Computed values

Task: estimate the HISS result for a Va_Zr center in zircon (ZrSiO4) (net magnetization 0 μB (q = -2), 1 μB (q = -3)) (remark: one charge is never the lowest (negative U); this method missed its lab check).
Answer: (−2/−3) charge transition level above the VBM 2.80 eV and (−2/−3) charge transition level below the CBM 4.62 eV

Q: What does DFT-HSE06 give for a Si_i center in polar orthorhombic zirconium(IV) oxide (remark: a lower state may be missing; the host's gap may be too narrow; this method missed its lab check)?
A: The (0/−2) charge transition level above the VBM is 4.83 eV, the (0/−2) charge transition level below the CBM is 0.70 eV, the (−2/−4) charge transition level above the VBM is 4.96 eV and the (−2/−4) charge transition level below the CBM is 0.57 eV.

Task: estimate the G0W0 from r2SCAN + r2SCAN+rVV10 relaxation energies result for a Pb_Mo center in 2H-molybdenum(IV) selenide (remark: spin-orbit coupling matters here, and is left out; not converged with the cell's size; not checked against measurements).
Answer: (−1/−2) charge transition level above the VBM 0.98 eV

Task: estimate the DD-r2SCAN result for Hf on Al's site next to Mg on Al's site in wurtzite AlN in P63mc (in its lowest form at each charge) (remark: not checked against measurements).
Answer: (0/−1) charge transition level above the VBM 5.89 eV, pressure dependence of the (0/-1) level above EV, d(ET − EV)/dP 13 meV/GPa and pressure coefficient of the (0/-1) transition level relative to the conduction band, as depth below the CBM 31 meV/GPa